DFT results

A Ga atom (bonded to 5 O at 1.85 to 2.12 Å) in InGaZnO₄ (amorphous) (quenched sample no. 3, free of defects) was studied in r²SCAN with semicore states (remark: such values missed their lab check; a learned potential made the glass), where its ⁷¹Ga quadrupole coupling C_Q (eQV_zz/h) equals 17.5 MHz.